First-principles data

## amorphous In-Zn oxide (In:Zn = 2:1), O atom (bonded to 4 In; 2.92 Å from the defect) at an O vacancy (charge 0; the missing O was bonded to 3 In; nearest metals In at 1.4 Å, In at 2.1 Å, In at 2.4 Å, In at 3.3 Å and In at 3.3 Å)
DFT-r2SCAN results
remark: not checked against measurements; a learned potential made the glass; with the core hole its sign may differ
initial-state contribution to the O 1s binding energy shift from the average over O atoms in the defect-free film: 0.27 eV
initial-state oxygen 1s core-electron binding energy minus that of the same atom without the defect: 0.11 eV

## amorphous In-Zn oxide (In:Zn = 1:5), O atom (bonded to 4 Zn; 3.86 Å from the defect) at interstitial H (charge -1; as a hydroxyl; nearest metals Zn at 2.3 Å, Zn at 2.4 Å, Zn at 2.4 Å, Zn at 2.5 Å and In at 2.8 Å)
DFT-r2SCAN results
remark: not checked against measurements; a learned potential made the glass; it may ionize in a larger cell; metals trap two of the electrons, and in HSE06 such forms are almost never as stable as charge +1; without the cell's charged background, about 0.2 eV higher per unit of positive charge; with the core hole its sign may differ
initial-state contribution to the O 1s binding energy shift from the average over O atoms in the defect-free film: 0.10 eV
initial-state oxygen 1s core-electron binding energy minus that of the same atom without the defect: 0.00 eV

## In-Ga-Zn oxide (amorphous, 1:3:6 metal atomic ratio), O atom (bonded to 1 Ga and 3 Zn; 2.99 Å from the defect) at interstitial H (charge -1; as H on metal; nearest metals Zn at 1.7 Å, In at 1.9 Å, Zn at 2.8 Å, Zn at 2.9 Å and Zn at 3.2 Å)
DFT-r2SCAN results
remark: not checked against measurements; a learned potential made the glass; usually not the lowest form at this charge; without the cell's charged background, about 0.2 eV higher per unit of positive charge; with the core hole its sign may differ
initial-state contribution to the O 1s binding energy shift from the average over O atoms in the defect-free film: -0.50 eV
initial-state oxygen 1s core-electron binding energy minus that of the same atom without the defect: -0.30 eV

## In-Ga-Zn oxide (amorphous, 4:2:3 metal atomic ratio), O atom (bonded to 1 In and 2 Ga; 3.36 Å from the defect) at interstitial H (charge +1; as a hydroxyl; nearest metals Zn at 2.5 Å, In at 2.6 Å, In at 2.9 Å, In at 3.1 Å and Ga at 3.2 Å)
DFT-r2SCAN results
remark: not checked against measurements; a learned potential made the glass; without the cell's charged background, about 0.2 eV higher per unit of positive charge; with the core hole its sign may differ
initial-state contribution to the O 1s binding energy shift from the average over O atoms in the defect-free film: 0.29 eV
initial-state oxygen 1s core-electron binding energy minus that of the same atom without the defect: -0.03 eV